crystal & case & functional & average Bader charge per Bi atom [e] & average Bader charge per Hf atom [e] & average Bader charge per Zr atom [e] & average Bader charge per O atom [e] \\
\hline
Bi-doped Pbcn Hf$_{0.5}$Zr$_{0.5}$O$_{2}$ (12.5 cat.% Bi) with compensating O vacancies on 3.12% of O sites & fully relaxed Hf$_{14}$Zr$_{14}$Bi$_{4}$O$_{62}$ supercell, one special quasi-random structure & r2SCAN+rVV10 & 1.98 & 2.73 & 2.69 & -1.35 \\